Simulation summary

V13C8S6 in P-31m, no. 162 was studied in a learned potential, on a structure that the potential relaxed and DFT didn't, where its V_MLIP (MLIP-relaxed geometry, not DFT-relaxed) equals 11.55 Å³ per atom, its energy of formation ΔE_f from a machine-learned interatomic potential at the geometry optimized with that potential rather than DFT equals -0.717 eV atom⁻¹ and its ΔE_MLIP vs. competing phases (MLIP-relaxed, not DFT-relaxed) equals 70 meV per atom. Within a learned potential, on a structure that the potential relaxed and DFT didn't, K3V2AsO8 in P1 is found to have a V_MLIP (MLIP-relaxed geometry, not DFT-relaxed) of 16.09 Å³ per atom, an energy of formation ΔE_f from a machine-learned interatomic potential at the geometry optimized with that potential rather than DFT of -2.207 eV atom⁻¹ and a ΔE_MLIP vs. competing phases (MLIP-relaxed, not DFT-relaxed) of 45 meV per atom. Within a learned potential, on a structure that the potential relaxed and DFT didn't, Sc6Re6Ga17 in Fm-3m, no. 225 is found to have a V_MLIP (MLIP-relaxed geometry, not DFT-relaxed) of 17.00 Å³ per atom, an energy of formation ΔE_f from a machine-learned interatomic potential at the geometry optimized with that potential rather than DFT of -0.338 eV atom⁻¹ and a ΔE_MLIP vs. competing phases (MLIP-relaxed, not DFT-relaxed) of 86 meV per atom. ZnAu2AlTe4 in I-42m, no. 121 was studied in a learned potential, on a structure that the potential relaxed and DFT didn't, where its V_MLIP (MLIP-relaxed geometry, not DFT-relaxed) equals 28.69 Å³ per atom, its energy of formation ΔE_f from a machine-learned interatomic potential at the geometry optimized with that potential rather than DFT equals -0.243 eV atom⁻¹ and its ΔE_MLIP vs. competing phases (MLIP-relaxed, not DFT-relaxed) equals 106 meV per atom. Within a learned potential, on a structure that the potential relaxed and DFT didn't, LiSi2N3 in Cc, no. 9 is found to have a V_MLIP (MLIP-relaxed geometry, not DFT-relaxed) of 9.39 Å³ per atom, an energy of formation ΔE_f from a machine-learned interatomic potential at the geometry optimized with that potential rather than DFT of -1.209 eV atom⁻¹ and a ΔE_MLIP vs. competing phases (MLIP-relaxed, not DFT-relaxed) of 89 meV per atom. Within a learned potential, on a structure that the potential relaxed and DFT didn't, Ba4CaGe2Bi in I4/mcm, no. 140 is found to have a V_MLIP (MLIP-relaxed geometry, not DFT-relaxed) of 37.12 Å³ per atom, an energy of formation ΔE_f from a machine-learned interatomic potential at the geometry optimized with that potential rather than DFT of -0.764 eV atom⁻¹ and a ΔE_MLIP vs. competing phases (MLIP-relaxed, not DFT-relaxed) of 39 meV per atom. Within a learned potential, on a structure that the potential relaxed and DFT didn't, Ta3WNi2 in Cmmm, no. 65 is found to have a V_MLIP (MLIP-relaxed geometry, not DFT-relaxed) of 15.05 Å³ per atom, an energy of formation ΔE_f from a machine-learned interatomic potential at the geometry optimized with that potential rather than DFT of -0.133 eV atom⁻¹ and a ΔE_MLIP vs. competing phases (MLIP-relaxed, not DFT-relaxed) of 79 meV per atom. Ta2Ru in I4/mmm was studied in a learned potential, on a structure that the potential relaxed and DFT didn't, where its V_MLIP (MLIP-relaxed geometry, not DFT-relaxed) equals 16.36 Å³ per atom, its energy of formation ΔE_f from a machine-learned interatomic potential at the geometry optimized with that potential rather than DFT equals -0.278 eV atom⁻¹ and its ΔE_MLIP vs. competing phases (MLIP-relaxed, not DFT-relaxed) equals 52 meV per atom. Within a learned potential, on a structure that the potential relaxed and DFT didn't, K3Sc7Zr3Se10S5 in Cm is found to have a V_MLIP (MLIP-relaxed geometry, not DFT-relaxed) of 23.85 Å³ per atom, an energy of formation ΔE_f from a machine-learned interatomic potential at the geometry optimized with that potential rather than DFT of -1.849 eV atom⁻¹ and a ΔE_MLIP vs. competing phases (MLIP-relaxed, not DFT-relaxed) of 81 meV per atom. Hf9GaGe4 in I4/mcm, no. 140 was studied in a learned potential, on a structure that the potential relaxed and DFT didn't, where its V_MLIP (MLIP-relaxed geometry, not DFT-relaxed) equals 19.23 Å³ per atom, its energy of formation ΔE_f from a machine-learned interatomic potential at the geometry optimized with that potential rather than DFT equals -0.671 eV atom⁻¹ and its ΔE_MLIP vs. competing phases (MLIP-relaxed, not DFT-relaxed) equals 36 meV per atom. CoSi4 in P4/mmm, no. 123 was studied in a learned potential, on a structure that the potential relaxed and DFT didn't, where its V_MLIP (MLIP-relaxed geometry, not DFT-relaxed) equals 14.01 Å³ per atom, its energy of formation ΔE_f from a machine-learned interatomic potential at the geometry optimized with that potential rather than DFT equals -0.097 eV atom⁻¹ and its ΔE_MLIP vs. competing phases (MLIP-relaxed, not DFT-relaxed) equals 138 meV per atom. NaCdAlS3 in Cc was studied in a learned potential, on a structure that the potential relaxed and DFT didn't, where its V_MLIP (MLIP-relaxed geometry, not DFT-relaxed) equals 23.47 Å³ per atom, its energy of formation ΔE_f from a machine-learned interatomic potential at the geometry optimized with that potential rather than DFT equals -1.212 eV atom⁻¹ and its ΔE_MLIP vs. competing phases (MLIP-relaxed, not DFT-relaxed) equals 26 meV per atom.